Calculated properties

Task: estimate the HSE06 on r2SCAN geometries result for an O atom (bonded to 1 In, 1 Ga and 1 Zn at 1.86 to 2.08 Å) in low-density amorphous InGaZnO4 (4.75 g/cm³) (pristine structure from quench run 4) (remark: such values missed their lab check; a learned potential made the glass).
Answer: ¹⁷O NMR quadrupolar coupling parameter C_Q 5.00 MHz